First-principles data

crystal, symmetry, system, theory, total spin magnetic moment of the cell [Bohr magnetons], maximum local spin moment [Bohr magnetons]
In₄Ga₂P₃As₃, No. 8, "neutral phosphorus-on-gallium antisite defect (next to 1 As and 3 P), calculated in a cell of 36 atoms", r2SCAN, 0.000, 0.000